DFT results

With HSE06@PBE, we obtain for a 2D sheet of Ga3InSe4 [P21/m] (3-layer-thick film) (remark: doubtful) an ionization energy of 5.7 eV.

With PBE+D3, we obtain for a 2D sheet of InBiBr6 (biaxially strained in-plane by +2.4%) an ionization energy of 7.2 eV.

In experiments on GaAs (F-43m), the ionisation energy is 5.5 eV (sum of gap and electron affinity). With PBEsol+D3, we obtain for the (0001) face of gallium(III) arsenide [R-3m] (film 6.7 angstroms in thickness) an ionization energy of 4.6 eV.

In experiments on CsI (Pm-3m), the ionisation energy is 6.4 eV (photoemission threshold). With HSE06@PBE, we obtain for the (110) surface of CsCl-type CsI [Pm-3m] (9.9 Å film) an ionization energy of 5.6 eV.

With HSE, we obtain for a 2D sheet of germanium phosphide [C2/m] (2-layer-thick film) (remark: doubtful: the k-mesh, or the interpolation on it, may be too coarse) an ionization energy of 5.2 eV.

When CdSe (wurtzite, P63mc) is measured, the ionisation energy is 6.5 eV. With DFT-LDA, we obtain for the (10-10) face of wurtzite cadmium selenide (film 11.1 angstroms in thickness) an ionization energy of 5.8 eV.

With GGA-PBE, we obtain for the (100) face of In2SeS [Pmn21] (film 8.2 angstroms in thickness) an ionization energy of 5.7 eV.

When LiF (Fm-3m) is measured, the ionisation energy is 12.3 eV (approximate; called work function, vacuum level to valence band top). Calculations on the (001) face of lithium fluoride [Fm-3m] (film 4.0 angstroms in thickness) with GGA-PBE yield an ionization energy of 7.4 eV.